Computed values

Task: estimate the HSE06 on r2SCAN geometries result for a Ga atom (bonded to 4 O at 1.82 to 1.91 Å) in amorphous InGaZnO_x (In/Ga/Zn molar ratio 1/1/2) (quenched structure 2, no defects) (remark: such values missed their lab check; a learned potential made the glass; the sign means little, as η is near 1).
Answer: ⁷¹Ga quadrupolar coupling constant C_Q -13.4 MHz